Relaxed structures from a DFT study of these cases:
- an N dangling bond (backed by two Si) with added H near the interface of Si3N4 on Si(001)
- an N dangling bond (backed by two Si) near the interface of Si3N4 on Si(001)

They can include metastable forms and reference structures, such as a clean host or a free molecule. Learned potentials proposed many of the starting structures, and made any amorphous part.

A periodic cell (H18N72Si163), relaxed in r2SCAN:
253
Lattice="11.5491 0 0 0 11.5491 0 0.5542 0.4135 28.1478" pbc="T T T"
Si 6.594 8.935 0.042
N 11.383 5.025 0.073
N 6.614 10.635 0.141
H 0.109 5.953 0.368
N 4.015 3.929 0.464
N 4.179 0.221 0.573
Si 9.882 4.43 0.845
Si 9.803 0.342 0.924
Si 9.747 8.394 0.958
Si 2.461 3.457 1.142
Si 5.627 3.807 1.173
Si 2.566 11.518 1.237
Si 2.828 7.714 1.316
Si 5.667 11.414 1.417
Si 5.227 7.826 1.535
Si 9.964 2.342 2.21
Si 2.131 5.657 2.342
Si 9.789 6.28 2.32
Si 6.011 1.929 2.549
Si 5.916 5.799 2.485
Si 9.634 10.099 2.504
Si 2.179 9.627 2.566
Si 2.271 1.801 2.703
Si 5.72 9.668 2.924
Si 8.042 2.143 3.722
Si 0.18 6.041 3.684
Si 7.906 6.03 3.746
Si 0.202 2.139 3.784
Si 0.12 9.866 3.773
Si 3.987 5.756 3.867
Si 4.162 1.925 4.038
Si 7.816 9.828 3.966
Si 3.847 9.723 4.218
Si 0.19 4.102 5.102
Si 7.939 4.067 5.106
Si 0.174 7.902 5.135
Si 0.167 0.215 5.19
Si 7.894 0.258 5.227
Si 7.863 7.855 5.232
Si 4.058 3.918 5.291
Si 3.961 7.683 5.307
Si 4.012 0.118 5.482
Si 9.835 4.05 6.51
Si 9.817 7.848 6.548
Si 9.812 0.169 6.599
Si 2.071 4.021 6.553
Si 6.03 4.019 6.552
Si 2.031 7.834 6.605
Si 5.939 7.822 6.592
Si 2.019 0.194 6.68
Si 6.013 0.172 6.683
Si 9.816 2.143 7.912
Si 9.817 5.939 7.933
Si 9.809 9.757 7.948
Si 2.044 2.145 7.979
Si 5.982 2.137 7.975
Si 2.06 5.921 7.953
Si 5.973 5.918 7.955
Si 5.976 9.741 7.969
Si 2.075 9.757 7.966
Si 4.012 2.147 9.29
Si 7.913 2.142 9.313
Si 11.691 2.144 9.344
Si 4.012 5.948 9.282
Si 7.891 5.94 9.31
Si 11.716 5.924 9.333
Si 7.887 9.73 9.337
Si 11.722 9.737 9.345
Si 4.023 9.765 9.302
Si 4.02 0.178 10.591
Si 7.893 0.176 10.6
Si 11.719 0.168 10.621
Si 4 4.063 10.678
Si 7.882 4.059 10.713
Si 11.718 4.054 10.739
Si 4.017 7.838 10.696
Si 7.874 7.811 10.738
Si 11.73 7.81 10.743
Si 5.951 0.218 11.92
Si 2.106 0.199 11.954
Si 5.915 4.08 12.041
Si 9.801 11.666 11.963
Si 2.113 4.074 12.095
Si 9.799 4.066 12.09
Si 2.121 7.826 12.119
Si 5.919 7.824 12.099
Si 9.799 7.779 12.106
Si 5.882 2.122 13.312
Si 9.807 2.054 13.265
Si 2.075 9.852 13.328
Si 5.975 9.867 13.276
Si 2.146 2.097 13.351
Si 9.796 9.754 13.353
Si 2.141 5.927 13.601
Si 5.881 5.909 13.559
Si 9.803 5.914 13.593
Si 7.854 2.017 14.528
Si 11.728 2.022 14.593
Si 4.045 10.02 14.574
Si 7.861 9.736 14.677
Si 11.709 9.778 14.713
Si 4.025 2.189 14.791
Si 7.81 5.843 14.92
Si 11.763 5.923 14.987
Si 4.026 5.924 15.116
Si 7.849 11.718 15.925
Si 4.119 8.22 15.977
Si 11.642 11.725 16.022
Si 4.012 0.279 16.13
Si 7.867 3.739 16.077
Si 11.719 3.79 16.097
Si 7.769 7.865 16.147
Si 11.84 7.979 16.246
Si 3.995 3.802 16.574
H 9.614 9.792 17.122
Si 9.683 0.681 17.284
Si 9.798 3.154 17.283
Si 9.74 8.304 17.303
Si 2.357 8.682 17.401
Si 6.029 11.699 17.392
Si 1.989 11.79 17.406
Si 5.906 8.528 17.468
Si 6.173 3.216 17.645
Si 1.807 3.31 17.737
N 6.073 10.13 18.184
N 2.108 10.25 18.265
N 6.282 1.548 18.459
N 1.623 1.643 18.489
N 2.768 7.436 18.553
N 5.654 7.373 18.743
H 6.383 6.667 18.811
N 9.809 3.994 18.874
N 6.652 4.333 18.945
N 1.337 4.526 18.945
H 11.582 7.187 18.907
H 6.806 10.094 18.905
N 4.017 5.1 19.441
Si 4.178 6.833 19.411
N 11.129 9.9 19.445
Si 9.926 11.166 19.405
Si 1.353 7.336 19.547
Si 9.818 8.725 19.607
Si 8.23 4.065 19.672
Si 11.332 4.249 19.765
Si 1.243 10.154 19.798
Si 0.781 1.373 20.062
N 8.741 10.088 20.116
N 10.667 0.877 20.238
Si 6.421 1.688 20.221
Si 5.372 4.304 20.189
Si 2.47 4.893 20.271
H 10.046 1.659 20.419
N 7.832 2.619 20.618
N 1.634 8.737 20.555
N 5.107 2.707 20.699
N 0.508 2.931 20.672
N 1.748 6.336 20.823
N 1.591 11.539 20.817
H 4.005 10.253 20.887
N 9.294 7.771 20.974
N 8.393 5.051 21.081
H 6.119 8.661 21.063
N 4.161 7.175 21.187
N 10.951 5.074 21.268
N 5.995 0.569 21.512
Si 2.584 7.729 21.533
H 6.518 5.792 21.613
Si 8.349 9.227 21.594
N 5.78 5.101 21.669
Si 9.592 6.16 21.669
N 6.623 9.228 21.743
N 3.085 4.373 21.82
N 3.992 10.403 21.898
Si 8.3 3.592 21.999
Si 11.25 3.498 22.059
Si 4.882 1.803 22.157
Si 4.283 5.703 22.218
Si 2.654 11.48 22.24
Si 5.705 10.582 22.299
N 3.168 1.582 22.371
N 9.786 2.792 22.404
H 11.613 8.78 22.481
Si 2.489 3.109 22.849
H 11.039 11.583 22.81
N 11.32 7.987 23.041
N 2.421 8.082 23.119
N 0.806 3.041 23.241
N 8.972 9.559 23.223
N 9.281 6.444 23.392
N 7.977 3.826 23.704
N 5.441 2.039 23.819
Si 9.826 8.098 23.812
N 2.101 10.845 23.819
N 10.899 11.534 23.819
N 8.227 0.964 23.861
Si 9.106 2.449 23.936
N 4.212 5.952 23.921
Si 1.109 7.433 23.931
N 6.064 10.835 24.013
N 1.346 5.79 24.1
Si 9.234 11.1 24.166
H 4.441 7.926 24.256
Si 2.675 9.252 24.319
Si 6.597 0.898 24.438
N 3.08 3.535 24.378
Si 8.394 5.353 24.46
H 0.59 5.284 24.561
Si 2.818 5.208 24.749
N 4.312 8.832 24.698
Si 0.802 11.55 24.787
Si 11.931 2.755 24.871
N 7.032 6.32 24.867
Si 5.494 5.646 25.017
N 10.24 2.518 25.139
Si 4.46 2.805 25.064
N 1.417 8.436 25.325
Si 5.576 9.77 25.287
N 1.28 1.498 25.542
N 10.11 8.406 25.538
N 5.239 4.141 25.79
N 11.929 4.094 25.914
N 8.817 10.843 25.852
N 9.132 4.938 25.961
N 6.601 1.044 26.206
N 11.889 10.713 26.159
N 3.928 1.732 26.311
N 6.999 8.846 26.277
Si 11.676 9.028 26.259
Si 8.835 9.22 26.342
Si 10.283 3.731 26.412
Si 6.778 7.076 26.439
N 2.814 5.342 26.488
N 4.789 10.585 26.533
N 5.199 6.522 26.574
Si 2.302 1.723 26.937
Si 5.038 0.646 27.002
H 4.076 10.045 27.007
Si 7.997 11.903 27.018
Si 4.439 5.069 27.071
Si 1.41 4.578 27.152
H 7.125 3.174 27.454
H 9.402 2.195 27.627
Si 8.565 5.063 27.615
N 7.806 6.599 27.68
Si 12.043 11.036 27.839
N 2.056 3.18 27.934
N 9.085 1.258 27.956
N 7.279 4.004 28.013
H 8.45 7.303 28.018
H 3.006 8.319 28.033
N 11.637 9.216 28.029
N 2.062 11.874 27.989
N 8.878 9.006 28.051
